amorphous oxide of In and Zn in the atomic ratio 1:2, O atom (bonded to 2 In and 2 Zn; 3.83 Å from the defect) at an O vacancy with one H 2.4 Å away (charge -1; as H on metal; the missing O was bonded to 2 In and 2 Zn; the metals nearest to the vacant site are In at 1.8 Å, Zn at 2.2 Å, In at 2.4 Å, Zn at 2.4 Å and Zn at 3.5 Å) by r2SCAN (remark: not checked against measurements; a learned potential made the glass; it may ionize in a larger cell; metals trap two of the electrons, and in HSE06 such forms are almost never as stable as charge +1; without the cell's charged background, about 0.2 eV higher per unit of positive charge; with the core hole its sign may differ) => initial-state O 1s core-level binding energy shift relative to the O average in the defect-free film 0.10 eV, O 1s binding energy shift without final-state effects, relative to the same atom in the absence of the defect -0.04 eV
gaseous IrH(Me-amd)(SiHCl2)(CO)2, Me-amd: N,N'-dimethylacetamidinate by ωB97X-D3(BJ) => dipole moment μ 5.54 D
pristine Ru(0001), N atom (bonded to 2 C and Zr, and to Ru of the surface; one of 2 alike) of intact adsorbed ZrCp(NMe2)3, θ = 0.99 nm⁻² by r2SCAN ΔSCF on r2SCAN+rVV10 geometries (remark: its lab check passed, but had no case like this; partly dissociated, with a bond stretched by over 18%) => N 1s BE (vs. EF, one-point calibration to experiment) 398.61 eV
conversion of Ni(CH3C(O)CHC(CH2)O) to Ni plus CH3C(O)CHC(CH2)O (all adsorbed) on a NiAl(100) slab terminated by Al atoms by harmonic transition-state theory on optB88-vdW//rev-vdW-DF2 (remark: the same calculation in rev-vdW-DF2 missed its lab check on barriers) => log10 of the rate constant of the forward reaction in s⁻¹ at 200 °C 3.5, log10 of the rate constant of the forward reaction in s⁻¹ at 300 °C 5.1, log10 of the rate constant of the forward reaction in s⁻¹ at 400 °C 6.2, 300 °C reverse rate constant per site at unit coverages, log10(k/s⁻¹) 1.4
Ta interstitial in a-Si2N2O, for q = +3, averaged over cells with only the lowest-energy site of each counted by r2SCAN (remark: a learned potential made the glass; the guest binds to a flaw of the glass in some cells) => Bader partial charge of tantalum 2.35 e, net spin magnetization 0.7 Bohr magnetons
an isolated pair of neutral Re and Os atoms, lowest electronic state found, relative to the separate atoms by scalar-relativistic MP2 (remark: not checked against measurements) => two-body interaction energy at 0.45 Å separation 7505.9 eV, two-body interaction energy at 0.5 Å separation 5279.4 eV
first transition state in the aqueous cleavage of the Si-B bond of Si(OH)3-BH3⁻ (a cluster model of boron-doped silicon) by F⁻, 3 further explicit waters, etchant at 1 mol/L, dissociative path; at this point: H transfer by ωB97M-V/SMD//B3LYP-D4 (remark: continuum solvation is poor at so high a charge) => Si(central)–B(leaving) Wiberg index 0.84, IAO partial charge of the central Si 1.62 e, intrinsic atomic orbital (IAO) charge of the departing boron -0.69 e
one C atom on free-standing graphene with a six-atom hole (one ring) by RPBE-D3(0) on r2SCAN+rVV10 geometries (remark: barely checked against measurements) => adsorption energy E_ads at the most favourable site (referenced to the free atom, positive means bound) 8.05 eV, ΔE vs a pristine-sheet adatom (deepest site) -6.91 eV
the gas-phase dissociation TeCl(NMe2)⁺ → TeCl + NMe2⁺ (rearranged) by ωB97M-V//ωB97X-D3(BJ) (remark: not checked against measurements; the ion is at best metastable) => dissociation energy at 0 K -0.21 eV
initially bare amorphous HfO2, with O replaced by 2 F at 0.8 per nm², recoil ejection of Hf from the surface, one trajectory following a 19.77 eV push of Hf directly away from the surface along its normal, 5 Hf-O and 1 Hf-F bonds holding it, 1.08 Å beneath the uppermost atom, 1.19 nm² cell at 0 K by r2SCAN molecular dynamics (remark: a learned potential made the glass) => polar ejection angle θ of HfFO2 at the moment of escape 25 °, in-plane centre-of-mass kinetic energy of the HfFO2 group as it comes free 0.41 eV, internal (rotational + vibrational) kinetic energy of the ejected HfFO2 as it comes clear 1.73 eV, instantaneous kinetic energy of the substrate atoms as the HfFO2 breaks clear 1.44 eV, displacement of the most displaced slab atom as the departing HfFO2 clears the surface 0.74 Å
Si-N bond scission by aqueous H3PO4 in Si(NHSiH3)2(OH)-NHSiH3 (a model cluster for Si3N4), explicit solvation by 3 further H2O, 1 mol dm⁻³ etchant, by an associative mechanism by ωB97M-V/SMD//B3LYP-D4 (remark: this method missed its lab check) => relative electronic energy of the first intermediate (adduct, separated reactants = 0) -78.4 kJ mol⁻¹, electronic energy ΔE of the second TS (rupture of the Si–N bond) measured from the separated reactants -62.5 kJ mol⁻¹
a single W adatom on α-cristobalite SiO2(101) with 4.9 Si-H per nm², unreacted with the surface by HSE06+D3(BJ)//r2SCAN+rVV10 (remark: the same calculation in r2SCAN+rVV10 missed its lab check; rests on an intact structure that is metastable against reacting with the surface) => binding energy relative to the free atom (positive = bound) 0.52 eV
orthorhombic (Pca2_1) Hf0.5Zr0.5O2(001) ferroelectric capacitor with Nb-terminated NbN(111) electrodes at zero bias, 8 cation planes thick, ordered alloy, rock-salt NbN strained to fit the film, abrupt single-domain model, polarization counted from cubic fluorite, polarized from bottom to top, with one O moved from the film's outermost layer into the electrode at the top interface, one per 79 Å², neutral cell by PBEsol on r2SCAN+rVV10 geometries (remark: the same calculation in r2SCAN+rVV10 missed its lab check; an electrode reconstructed; includes a change in the film far from the defect) => ΔE for O transfer (film → electrode) 2.28 eV
breaking of the Hf-O bond in a cluster model of HfO2, Hf(OH)3-OHf(OH)3, on reaction with HF2⁻ in the aqueous phase, no extra explicit H2O, [etchant] = 1 M, pathway where the new group coordinates to the metal first by ωB97M-V/SMD//B3LYP-D4 (remark: this method missed its lab check; includes the metal's uptake of water; the metal may hold too few waters; with so few waters the separated reactants lie too high, so the etchant seems too reactive; forms with a further bridge, which can be much lower, were left out) => electronic energy of TS3 (H transfer) relative to the separated reactants -118.4 kJ mol⁻¹
ring opening of adsorbed cyclo[CCCCHCH] to adsorbed CCHCHCC on the mixed Si/Ti-terminated Ti5Si3(0001) surface by rev-vdW-DF2 (remark: not checked against measurements; the program warned about an electronic state) => ΔE of reaction with adsorbates at infinite separation 0.89 eV
hydroxylated ZrO2 (monoclinic) (-111), 4.5 bridging OH/nm^2, reaction O-Zr(C5H5)(NMe2)2* + O3 → O-Zr(C5H5)(NMe2)(NMeCH2-OOOH)* (oxidant's insertion; following O-H* + ZrCp(NMe2)3 → O-Zr(C5H5)(NMe2)2* + HNMe2; the grafted Zr is bonded to two O of the surface), 1.33 nm² supercell by rev-vdW-DF2//r2SCAN+rVV10 (remark: not checked against measurements; a barrierless path may exist; a lower path may exist; a spin crossing wasn't calculated; an electron probably moves on adsorption; one determinant describes ozone poorly; other bonds change too; the surface has already gained unpaired spins) => activation energy from the adsorbed state 0.80 eV
amorphous oxide of Ga and Zn in the atomic ratio 1:2, O atom (bonded to 1 Ga and 3 Zn; 3.20 Å from the defect) at interstitial H (charge +1; as a hydroxyl; nearest metals Ga at 2.5 Å, Zn at 2.6 Å, Zn at 2.7 Å, Ga at 2.8 Å and Zn at 3.0 Å) by LAK on r2SCAN geometries (remark: such values missed their lab check; a learned potential made the glass; includes a lasting rearrangement of the glass) => nuclear quadrupole coupling constant C_Q of ¹⁷O -2.46 MHz
amorphous oxide of In and Zn in the atomic ratio 1:3, Zn atom (bonded to 4 O; 2.71 Å from the defect) at interstitial H (charge -1; as H on metal; nearest metals Zn at 1.5 Å, Zn at 1.8 Å, Zn at 2.1 Å, Zn at 2.7 Å and Zn at 3.1 Å) by r2SCAN (remark: not checked against measurements; a learned potential made the glass; usually not the lowest form at this charge; without the cell's charged background, about 0.2 eV higher per unit of positive charge; with the core hole its sign may differ) => initial-state Zn 1s core-level binding energy shift relative to the Zn average in the defect-free film -0.39 eV, Zn 1s binding energy shift without final-state effects, relative to the same atom in the absence of the defect 0.27 eV
an extra Sr atom in hydrogenated amorphous silicon carbide (SiC:H) with 42% H, mean over cells' lowest sites by r2SCAN (remark: not checked against measurements; the glass is a bond-switching model; a charge between them is left out, as it didn't stay on the guest) => E(0/2+) - E_VBM 0.95 eV
amorphous phase of Nb2O5, reaction Nb-O + NH3 → Nb-NH2 + H-O of one molecule with one Nb-O bond, at a typical Nb–O–Nb linkage of 110°, breaking bond 2.05 Å, target Nb bonded to 7 O, leaving O to 2 Nb by PBE0-D3(BJ) on r2SCAN+rVV10 geometries (remark: the same calculation in r2SCAN+rVV10 missed its lab check on reaction energies; a learned potential made the glass; other bonds change too; the search is unsure in glasses with a metal; the attacked bond doesn't fully break) => ΔEr with respect to the isolated gas molecule and the empty glass host (exothermic if < 0) 0.21 eV
a 4-atom Pd cluster on monolayer MoTe2, lowest form found, unreacted with the surface by r2SCAN+rVV10 (remark: this method missed its lab check; rests on an intact structure that is metastable against reacting with the surface) => energy per atom to break the cluster up completely into isolated adatoms on the surface 0.16 eV, ΔE for detaching one adatom to infinite separation on the surface 0.30 eV, Eb/n relative to isolated gas-phase atoms (positive = bound) 3.02 eV, E_2 + E_2 − EN (adsorbed clusters, N the total number of atoms) 1.00 eV
InN(0001) with H background coverage around the reaction site, reaction GaCl(g) + NH2* → NH(GaHCl)* (insertion in a surface bond) at a surface In atom, H on 3 of every 4 surface atoms, including a neighbouring In, 1.30 nm² slab cell by RPBE//r2SCAN+rVV10 (remark: not checked against measurements; other bonds change too; the surface rearranged as it relaxed) => energy of the product relative to the separated reactants -0.13 eV
amorphous oxide of In and Ga in the atomic ratio 1:5, Ga atom (neighbours O at 1.84, 1.85, 1.90 and 1.91 Å; nearest metal Ga at 3.07 Å; 3.9 Å from the defect) at an O vacancy holding one H (charge 0; as H on metal; the missing O was bonded to 1 In and 2 Ga; nearest metals Ga at 1.8 Å, Ga at 2.2 Å, In at 2.2 Å, Ga at 2.9 Å and Ga at 3.3 Å) by HSE06 on r2SCAN geometries (remark: a learned potential made the glass; it may ionize in a larger cell; this form is never the stable one in HSE06) => s-projected atomic spin population (PAW sphere) 0.007 electrons, p component of the local spin magnetization in the PAW sphere 0.009 electrons, atomic d spin population ρd within the PAW radius 0.008 electrons
amorphous oxide of Ga and Zn in the atomic ratio 5:1, Ga atom (bonded to 4 O; to 5 O without the defect; 2.15 Å from the defect) at an O vacancy (charge +2; the missing O was bonded to 3 Ga; nearest metals Ga at 2.0 Å, Ga at 2.1 Å, Ga at 2.7 Å, Ga at 2.7 Å and Zn at 3.2 Å) by HSE06 on r2SCAN geometries (remark: such values missed their lab check; a learned potential made the glass) => NQCC C_Q for Ga-71 14.6 MHz
cubic zirconium(III) nitride (ZrN) (Fm-3m), (100) biaxial tension, equal in-plane strains, zero out-of-plane normal stress by r2SCAN => lowest normal-mode frequency of a small supercell at biaxial strain ε = 8% (centre-of-mass translations omitted, negative for an unstable mode) -0.23 THz
the reaction C2H5* → CH3* + CH2* on Si-terminated HfSi(210) (axes b < c < a) by r2SCAN+rVV10//rev-vdW-DF2 (remark: not checked against measurements) => ΔE of reaction with adsorbates at infinite separation -0.15 eV
tetragonal MgZnSe2 (P-4m2), Pt interstitial (Pt(i)), atomically ordered alloy by r2SCAN+rVV10 (remark: the spin is unsure; a lower state may be missing) => number of unpaired electrons in the +2 charge state 0.0, number of unpaired electrons in the +1 charge state 1, number of unpaired electrons in the 0 charge state 0.0, local magnetic moment on the Pt atom in charge state +1, within its PAW sphere 0.36 Bohr magnetons
hexagonal lanthanum sesquioxide, Cu dopant on a La site (CuLa), N↑ − N↓ equivalent to 1 μB at q = +1 and 0 μB at q = 0 by r2SCAN (remark: it has rearranged away from the named sites; the same atoms are lower as another defect; such values missed their lab check) => ħω_eff, charge state q = +1, along the +1/0 configuration coordinate 15 meV, ΔE_rel at q = 0, initial geometry q = +1 0.63 eV, Huang–Rhys factor on the q = 0 potential energy surface, starting from the q = +1 structure 18, ħω_eff, charge state q = 0, along the +1/0 configuration coordinate 24 meV, full width at half maximum of the emission band at 0 K for electron capture at charge +1 0.42 eV
wurtzite-structure GaN containing 8.33 at.% lithium and 16.7 at.% titanium relative to total cations, fully relaxed Ga36Ti8Li4N48 supercell, one special quasi-random structure by LDA (remark: the same calculation in HSE06 missed its lab check) => computed band gap Eg (counting any defect levels) 1.0 eV
alpha-aluminum(III) oxide, Pd dopant on an Al site (PdAl), charge -1, spin 1, about C3 symmetry, nucleus: Al with 6 O at 1.84 to 2.01 Å, 2.8 Å from the atom with the most spin, mean of 3 alike by PBEsol on HSE06 geometries (remark: the isotropic part lacks core polarization) => a_iso(²⁷Al) -3.13 MHz, ²⁷Al dipolar hyperfine coupling b (A∥ = a_iso + 2b) 0.63 MHz
ring opening of adsorbed cyclo[CCCHCHCH] to adsorbed CHCHCHCC on the mixed Hf/N-terminated HfN(100) surface by harmonic transition-state theory on rev-vdW-DF2 (remark: this method missed its lab check on barriers; the saddle has no imaginary mode on a rigid slab; the barrier may be too low, as DFT didn't follow the whole path) => log10 of the rate constant of the forward reaction in s⁻¹ at 200 °C 1.2, log10 of the rate constant of the forward reaction in s⁻¹ at 300 °C 3.4, log10 of the rate constant of the forward reaction in s⁻¹ at 400 °C 4.9, log10 of the reverse rate constant in s⁻¹ at 300 °C 6.5
the gas-phase silylation ZnCl2 + Si2Cl6 → Zn(SiCl3)Cl + SiCl4 by ωB97M-V//ωB97X-D3(BJ) (remark: not checked against measurements) => ΔrH(298 K) -6.3 kJ mol⁻¹, ΔrG(100 °C, 1 bar) -11.1 kJ mol⁻¹, ΔrG(200 °C, 1 bar) -13.0 kJ mol⁻¹, ΔrG(300 °C, 1 bar) -14.9 kJ mol⁻¹, ΔrG(400 °C, 1 bar) -16.9 kJ mol⁻¹